## lithium nitride (Li3N) (P6/mmm), (0001)-plane biaxial strain: -1.2%
PBE0 results
calculated minimum direct band gap: 2.919 eV

## HfGeO4 (Cmmm)
GGA-PBEsol results
calculated minimum direct band gap: 1.584 eV

## Cd5BeS3Te3 (Cm), (001)-plane biaxial strain: -3.6%
r²SCANh results
calculated minimum direct band gap: 1.620 eV

## Cd2Hg2STe3 (P3m1)
HSE06 hybrid DFT results
calculated minimum direct band gap: 0.239 eV

## C18H16N4O2 (P-1), external pressure of 4 GPa
HSE06+D3(BJ) results
calculated minimum direct band gap: 2.371 eV

## lead scandium bismuth oxide (Pb2ScBiO6) (Fm-3m), at the lattice parameters of Ba2ScBiO6
WC results
calculated minimum direct band gap: 1.839 eV

## MgPb4S2Se3 (R3m)
GGA-PBEsol results
calculated minimum direct band gap: 1.110 eV

## orthorhombic AgCNS (Pnnm), under uniaxial strain of -2% in the [001] direction
HSE06 hybrid DFT results
calculated minimum direct band gap: 3.582 eV

## thortveitite-type In2Ge2O7, applied [001]–[010] shear of +4.5%
HSE06 hybrid DFT results
calculated minimum direct band gap: 3.869 eV
reciprocal of the direction-averaged inverse hole effective mass: 1.362 m_0
strain-induced change in total energy: 5.818 meV per atom
shear stress: 3.185 GPa
expt.: unstrained In2Ge2O7 (C2/m): band gap 4.43 eV

## MgCdS2 (P3m1)
HSE06 hybrid DFT results
calculated minimum direct band gap: 3.017 eV
reciprocal of the direction-averaged inverse hole effective mass: 0.576 m_0

## C14H16N2O6 (P-1), at 2 GPa
HSE06+D3(BJ) results
calculated minimum direct band gap: 2.606 eV

## indium hafnium oxide (In2Hf2O7) (C2/m)
BLYP results
calculated minimum direct band gap: 2.798 eV